DFT results

DFT-PBEsol predicts that Cu diffusion along the coincidence interface of Ru(0001) with bcc Ta(110) (6:5 surface unit cells, twist angle 19.5°, in-plane strain in Ta of 0.2% and -1.8%) (remark: the same calculation in r2SCAN missed its lab check; an idealized interface; metastable, as the host can rebuild around the defect) has a migration barrier of the pair of substitutional Cu and a vacancy on Ru sites (along [2-1-10]) of 1.85 eV, a migration barrier of the pair of substitutional Cu and a vacancy on Ru sites (along [01-10]) of 1.85 eV and a migration barrier of the Cu interstitial or interstitialcy (along [2-1-10]) of 0.96 eV.